Calculated properties

Formula, Space group, Method, Calculated minimum direct energy gap [eV], Calculated band gap including spin-orbit coupling [eV], Calculated lowest direct bandgap including spin-orbit interaction [eV]
LaYTeO6, No. 163, HSE06 hybrid DFT, 5.17, 5.18, 5.18